Simulation summary

Within DFT-r2SCAN, AuFe3MnN4 (space group R3m) is found to have a rigidity modulus of 51 GPa and an E-modulus of 137 GPa.

ScBiY2S6 (space group Ibca) was studied in DFT-r2SCAN, where its ΔEf equals -1.83 eV atom⁻¹.

Within r²SCAN+rVV10, Co2Nd2KSi2 (space group P4/nmm) (remark: 4f moments left out) is found to have a maximum atomic magnetic moment μ_max of 0.82 μ_B, a volume magnetization μ0M of 0.00 T, a modulus of the electron spin polarization P(EF) of 0.00 % and an energy by which FM order is favored over the best competing order of -6 meV per magnetic atom.

Within DFT-r2SCAN, Ca2CoSi (space group P4/nmm) is found to have a bulk modulus K of 34 GPa.